{"compound": "monoclinic KRbLaYTeS₃", "space_group": "No. 6", "method": "HISS", "bulk modulus K [GPa]": 37}
{"compound": "trigonal Ga₄P₂AsSb", "space_group": "No. 156", "method": "GFN1-xTB (tight binding)", "bulk modulus K [GPa]": 62}
{"compound": "Cd2Zn3SeTe4", "space_group": "R3m", "method": "PBEsol", "bulk modulus K [GPa]": 48}
{"compound": "NbIrSi", "space_group": "F-43m", "method": "LDA", "bulk modulus K [GPa]": 227}
{"compound": "cubic Co₄MnFe₃", "space_group": "No. 229", "method": "PBEsol", "bulk modulus K [GPa]": 216}
{"compound": "cubic WMoPtAl", "space_group": "No. 216", "method": "HISS", "bulk modulus K [GPa]": 257}
{"compound": "tetragonal BaZrCu", "space_group": "No. 129", "method": "PBEsol", "bulk modulus K [GPa]": 40}
{"compound": "cubic Ba₂ScZrO₆", "space_group": "No. 225", "method": "MACE-MPA-0 (machine-learned potential)", "bulk modulus K [GPa]": 123}